{"compound": "CaGeO3 perovskite", "space_group": "Pnma", "method": "r2SCAN", "calculated smallest direct band-gap energy E_g,dir [eV]": 2.96}
{"compound": "wurtsalt ZnZrN2", "method": "HSE06", "calculated smallest direct band-gap energy E_g,dir [eV]": 3.94, "calculated band gap including spin-orbit coupling [eV]": 3.19}
{"compound": "TaNbCu2Al2", "space_group": "Amm2", "system": "(211) surface", "method": "r2SCAN", "γ_surf [J m-2]": 2.48}
{"compound": "ZnGeTeO6", "space_group": "P312", "method": "DD-RSH-CAM with spin-orbit coupling", "calculated bandgap [eV]": 5.47}
{"compound": "gamma-nitrogen (N)", "system": "(113) surface plane", "method": "r2SCAN+rVV10", "γ_surf [J m-2]": 0.05}
{"compound": "Hf3Pd4Ge4", "space_group": "Immm", "method": "r2SCAN", "cell volume per atom [Å³ per atom]": 16.8}
{"compound": "InAlSb2", "space_group": "P-4m2", "method": "HSE06", "calculated smallest direct band-gap energy E_g,dir [eV]": 1.20, "mass density [g/cc]": 4.99, "energy relative to the most stable decomposition products [meV per atom]": 10}
{"compound": "GaTa3O9(001)", "space_group": "Pmc2_1", "method": "r2SCAN", "γ_surf [J m-2]": 0.87}
{"compound": "Ag2SiS3", "space_group": "Cc", "method": "full matrix elements in PBEsol, on HSE06's bands", "μ_e from full e–ph matrix elements [cm²/Vs]": 260}
{"compound": "MgZnS2", "space_group": "P-4m2", "method": "G0W0 with spin-orbit coupling", "calculated bandgap [eV]": 4.46}
{"compound": "ZnPt3O6", "space_group": "Cmmm", "method": "HSE06", "remark": "without LO-TO splitting", "maximum zone-center phonon frequency (no LO-TO splitting) [cm^-1]": 777}
{"compound": "crednerite CuMnO2", "system": "temperature: 300", "method": "HSE06", "fraction of the scattering of heat-carrying phonons arising from four-phonon (4ph) processes in an HSE06 Boltzmann transport calculation at 300 K [%]": 13.0, "phonon mean free path at which the normalized cumulative κ_L reaches 0.5 (BTE with HSE06, T = 300 K) [nm]": 93.7}
{"compound": "TiW5", "space_group": "Cmmm", "method": "r2SCAN+D4", "G-modulus [GPa]": 113, "modulus of elasticity in tension [GPa]": 300}
{"compound": "ReAlGe", "space_group": "I4mm", "method": "r2SCAN", "G-modulus [GPa]": 164, "modulus of elasticity in tension [GPa]": 390}
{"compound": "CaSc4Si3O13", "space_group": "P63", "method": "r2SCAN", "r2SCAN Boltzmann-transport lattice thermal conductivity κ_l along the best-conducting direction at 300 K [W m⁻¹ K⁻¹]": 5.02}
{"compound": "Ag2MgSiSe4", "space_group": "I-4", "method": "r2SCAN", "G-modulus [GPa]": 14, "modulus of elasticity in tension [GPa]": 39}